Calculated properties

Compound, Space group, Method, Remark, Mixing enthalpy with respect to C2/m Nb2As3P and C2/m Ta2As3P [meV per atom]
monoclinic TaNbAs3P, "Cm, monoclinic", LDA, doubtful: it includes the strain energy of another functional's geometry, -0.372